| Crystal | Symmetry | System | Functional | Remark | Result |
|---|---|---|---|---|---|
| half-Heusler ScRhTe | - | +2.25% equibiaxial strain in (001) | DFT (r2SCAN) | - | energy relative to the unstrained cell 12.01 meV/atom; mean in-plane stress, positive in tension 4.060 GPa |
| ZrNi2Si2 | I4/mmm | +1.5% uniaxial strain along [001] | LDA (VWN) | - | theoretical band gap 0.00 eV |
| Ga2 In1 | R-3m | - | DFT (r2SCAN) | - | theoretical band gap 0.00 eV |
| Sc2RuAgC | P4/mmm | - | hybrid DFT (HSE06) | - | density of states within about 0.2 eV of the Fermi level 0.429 states/eV per atom |
| Al4 Ga1 N5 | I4/m | under an applied pressure of 8 GPa | DFT-PBEsol | - | theoretical smallest direct gap 3.967 eV |
| As1 Be1 K1 | P-6m2 | - | DFT (r2SCAN) | - | volume 22.7 Å³/atom |
| TaCo3S4 | P-43m | - | DFT (r2SCAN) | not the ground state | density of states within about 0.2 eV of the Fermi level 0.368 states/eV per atom; spin polarisation near the Fermi level -100 %; largest spin moment on one atom 1.994 μB |
| CsMgSbBr6 | P312 | at 6 GPa | HISS | without LO-TO splitting | top optical phonon 296 cm-1 |
| Ag1 O2 Sr1 | P4/mmm | - | DFT (r2SCAN) | - | elastic constant C13 29.07 GPa; elastic constant C33 142.0 GPa; elastic constant C44 27.84 GPa; Poisson's ratio (Hill average) 0.283; longitudinal speed of sound in a polycrystal 5.280 km/s; transverse speed of sound in a polycrystal 2.904 km/s |
| As1 F3 O4 Sn3 | R3 | - | hybrid DFT (HSE06) | - | theoretical band gap 4.64 eV |
| BAl3P2As2 | Pmm2 | - | LAK | - | mean electron mass 0.37 m_e |
| Al3 As4 Ga2 P1 | Imm2 | under an applied pressure of 0.5 GPa | PET-OMAD-S (machine-learned potential) | - | volume 22.1 Å³/atom |
| Cd1 Se1 | P42/mnm | - | DFT-PBEsol | without LO-TO splitting | top optical phonon 196 cm-1 |
| Cd3 Hg2 Se1 Te4 | I-4m2 | - | DFT-PBEsol | - | lowest optical phonon at the zone centre (negative if imaginary) 21.47 cm⁻¹ |
| Br2 Cl2 K1 Pd1 Rb1 | P2/m | - | hybrid DFT (HSE06) | - | highest zone-centre vibration of the computed cell 322.2 cm⁻¹; energy of mixing from RbKPdBr4 and RbKPdCl4 in the Pmmm structure 0.806 meV/atom |
| Cd4 Se5 Sn1 | I4/mmm | - | DFT (r2SCAN) | - | energy of formation -0.61 eV/atom |